Compound  Case  Functional  Remark  A_iso(⁶⁹Ga) [MHz]  Anisotropic part (A∥ − a_iso)/2 of the ⁶⁹Ga hyperfine interaction [MHz]
alpha-gallium nitride  chromium substituting for gallium (Cr_Ga), charge 0, spin 3/2, about C1 symmetry, nucleus: Ga with 4 N at 1.94 to 1.95 Å, 3.21 Å from the atom with the most spin  HSE06  the isotropic part lacks core polarization  29.8  1.46
beta-gallium oxide  oxygen-aluminum pair (O_i–Al_Ga), charge -1, spin 1/2, on the Ga site with 6 O at a mean 2.00 Å, about C1 symmetry, nucleus: Ga with 6 O at 1.93 to 2.15 Å, 2.54 Å from the atom with the most spin  PBEsol on HSE06 geometries  this charge is never the stable one; the isotropic part lacks core polarization  -22.9  -0.43